| Compound | Symmetry | Case | Method | Remark | Result |
|---|---|---|---|---|---|
| H adsorbed on clean Nb(110), coverage 3.3 nm⁻² | - | 0.92 nm² cell | RPBE//r2SCAN+rVV10 | r2SCAN+rVV10 missed its lab check on level shifts | vacuum level relative to the Fermi level 4.31 eV; work function change upon surface modification -0.08 eV |
| acac adlayer on the Al-terminated (10-11) surface of Ni$_{2}$Al$_{3}$ | - | 1.21 nm² cell, acac: acetylacetonate | rev-vdW-DF2 | a forced packing, past saturation | work function Φ at 4.1 nm⁻² 2.96 eV; adsorbate Bader charge, averaged over the adlayer, at 4.1 adsorbates/nm² -2.23 e |
| hexagonal MoP (molybdenum phosphide) | #187 | suspended (0001)-oriented film, 3.02 nm in thickness,, 19 atomic layers, both faces Mo-terminated, with 5.5 O atoms/nm² adsorbed in an ordered layer on the top face | PBEsol on rescaled r2SCAN geometries | this method missed its lab check on elements' work functions | electron work function W, mean of the top and bottom sides 4.51 eV |
| orthorhombic NiSi (nickel monosilicide) | #62 | suspended (001)-oriented film, 1.11 nm in thickness,, 16 atomic layers, both faces Si-terminated and cut 0.59 Å above the next Ni layer, with 5.9 O atoms/nm² adsorbed in an ordered layer on the top face | r2SCAN | this method missed its lab check on elements' work functions | electron work function W, mean of the top and bottom sides 4.98 eV |
| tetragonal Al$_{3}$Hf | #139 | unsupported nanowire of diameter 0.97 nm with its axis along [110], made, D022 structure, 24 atoms per repeat, as Al18Hf6 | RPBE on rescaled r2SCAN geometries | this method missed its lab check on elements' work functions | workfunction ϕ 3.88 eV |
| OH/Rh(100) | - | 1.16 nm² cell | rev-vdW-DF2 | lies above a mixture of thinner and denser layers in rev-vdW-DF2 | work function Φ at 5.2 nm⁻² 5.00 eV; adsorbate Bader charge, averaged over the adlayer, at 5.2 adsorbates/nm² -0.42 e; work function Φ at 8.6 nm⁻² 4.83 eV; adsorbate Bader charge, averaged over the adlayer, at 8.6 adsorbates/nm² -0.42 e |
| initially bare Ir(100), after adsorbing 27.2 O per nm² | - | 1.18 nm² cell | rev-vdW-DF2//r2SCAN+rVV10 | a rebuilt layer, which a real surface needn't reach; r2SCAN+rVV10 missed its lab check on level shifts | vacuum level relative to the Fermi level 5.80 eV; work function change upon surface modification 0.00 eV |
| hexagonal TaSi$_{2}$ (tantalum disilicide) | #180 | unsupported nanowire of diameter 1.18 nm with its axis along [2-1-10], made, 36 atoms per repeat, as Ta12Si24 | r2SCAN | this method missed its lab check on elements' work functions; partly reconstructed from the ideal cut; magnetic here, unlike the bulk, perhaps spuriously | workfunction ϕ 4.39 eV |
| I adsorbed on clean Au(100), coverage 5.9 nm⁻² | - | 1.34 nm² cell | RPBE//r2SCAN+rVV10 | r2SCAN+rVV10 missed its lab check on level shifts | vacuum level relative to the Fermi level 5.04 eV; work function change upon surface modification 0.19 eV |
| rearranged bare-surface C54-TiSi$_{2}$(001) with 5.1 I atoms per nm² adsorbed | - | 1.57 nm² cell | RPBE//r2SCAN+rVV10 | a rebuilt layer, which a real surface needn't reach | vacuum level relative to the Fermi level 5.12 eV; work function change upon surface modification 0.82 eV |
| orthorhombic PdSi (palladium monosilicide) | #62 | unsupported nanowire of diameter 0.47 nm with its axis along [010], made, 4 atoms per repeat, as Pd2Si2 | RPBE on rescaled r2SCAN geometries | this method missed its lab check on elements' work functions; counted from a Fermi level inside its gap | workfunction ϕ 4.46 eV |
| cubic OsSi (osmium monosilicide) | #221 | suspended (111)-oriented film, 0.42 nm in thickness,, 5 atomic layers, both faces Si-terminated | RPBE on rescaled r2SCAN geometries | this method missed its lab check on elements' work functions | workfunction ϕ 5.14 eV |